{"compound": "non-crystalline Si3N4 with 4.3 surface NH2 and 4.3 surface NH per square nanometer", "system": "reaction N-H* + HfCpCl3 → N-Hf(C5H5)Cl2* + HCl (HfCpCl3 = trichloro(cyclopentadienyl)hafnium) at a full inhibitor layer of acetylacetone (enol) (bound by Hacac + NH2* → C5H7O2* + NH3; 3.4 per nm²), less one molecule per cell,, 1.16 nm² cell", "method": "r²SCAN+rVV10", "remark": "not checked against measurements; from a constrained structure, not a true saddle; its edge-sharing tetrahedra may be unusually reactive; one patch of a glass that a learned potential made; the slab has a lower form", "saddle-point energy relative to the isolated reactants [eV]": 1.19, "activation barrier relative to the adsorbed state [eV]": 2.24, "change in transition-state energy due to the inhibitor (inhibited − uninhibited, most favorable site on each) [eV]": 1.85}